{"compound": "4H-SiC(0001), with one H on each top Si atom, after replacing 12.2 H per nm² by I", "system": "removal of one surface atom as SiI4(g), 0.98 nm² cell", "method": "HSE06//r2SCAN+rVV10", "remark": "not checked against measurements; a rebuilt layer, which a real surface needn't reach; an upper bound; on the hexagonally stacked one of this polytype's two terraces", "energy of removal at the most favourable site found, using surface ligands where any are needed [eV]": -1.01}